DFT (r2SCAN) gives a Ni substitutional on Cd (NiCd) in cinnabar CdTe (8.33% Ni) (remark: doubtful) a cell spin magnetic moment of 2 μB and a largest atomic spin magnetic moment of 1.339 μB.

hybrid DFT (HSE06) gives Ca2Sn2SeS3 (space group I4/mmm) a theoretical E_gap of 0.0 eV.

hybrid DFT (HSE06) predicts that a neutral Mn-on-Sb antisite defect (MnSb) in MnO₈Sb₂Sn (space group Cmmm, no. 65) (24-atom cell) (remark: not the ground state) has an electronic density of states near the Fermi level (within about 0.4 eV) of 0.027 states/eV per atom, a spin polarization near the Fermi level of 100 %, a cell spin magnetic moment of 12 μB and a largest atomic spin magnetic moment of 4.098 μB.

HSEsol gives the MoPt₃ (110) surface (space group Pmmm, no. 47) (6.8 Å film) (remark: doubtful: it includes the strain energy of another functional's geometry) a surface energy σ of 2.3 J/m².

DFT (r2SCAN) predicts that Ta2NbN3 (space group P-6) has an electronic density of states near the Fermi level (within about 0.4 eV) of 0.111 states/eV per atom.

PET-OMat-S (machine-learned potential) gives Si substituting for As in Ba2CdAsBi (space group Cmc21) (1 in 6) a substitution energy E_sub of 1.9 eV.

DFT-PBEsol predicts that AsIn₇N₃P₃ (space group Cm, no. 8) has a bulk modulus B of 85 GPa.

DFT-PBEsol predicts that Rb2ScSbTe4 (space group P2/m) has a Voigt–Reuss–Hill shear modulus of 17.63 GPa, a VRH Young's modulus of 44.37 GPa, a maximum phonon frequency at Γ (simulation cell) of 206.4 1/cm, a polycrystalline Poisson's ratio ν (Hill average) of 0.258, a speed of sound (longitudinal, polycrystalline) of 3.267 km/s and a shear sound speed (polycrystalline) of 1.865 km/s.

vdW-DF-cx predicts that AlHf₄InPt₄Sb₂ (space group I-4, no. 82) has an E_form of -0.9 eV/atom.

SevenNet-l3i5 (machine-learned potential) gives AuCu4Mg4 (space group I4/mmm) an E_form of -0.1 eV/atom.

DFT (r2SCAN) predicts that Ba₄GeMg₄Pb₃ (space group I4mm, no. 107) has a V/N of 33 Å³/atom.

DFT (r2SCAN) predicts that BaTaNb3O6 (space group I4/mmm) has an electronic density of states near the Fermi level (within about 0.4 eV) of 0.217 states/eV per atom and an energy relative to the composition-weighted average of BaNb₄O₆ and BaTa₄O₆ in their P4/mmm forms of -6.382 meV/atom.

optB88-vdW gives a neutral vacancy on the Au sublattice (VAu) (site 3 of 3) in Au₅Cu₆Ni (space group Cmmm, no. 65) (36-atom cell, from the pure elements) (remark: doubtful: it includes the strain energy of another functional's geometry) a defect formation energy of 0.6 eV.

AM05 predicts that the Ag₃Cu₂ (101) surface (space group P4/nmm, no. 129) (8.4 Å film) (remark: doubtful: it includes the strain energy of another functional's geometry) has a surface energy σ of 1.5 J/m².

HISS predicts that a (110)-oriented slab of MoTiV₂ (about 9 Å thick, with Ta for the outermost Ti) has a theoretical E_gap of 0.0 eV.

DFT (r2SCAN) predicts that Mg₃Ni₇RhY (space group Cm, no. 8) has an electronic density of states near the Fermi level (within about 0.4 eV) of 0.888 states/eV per atom.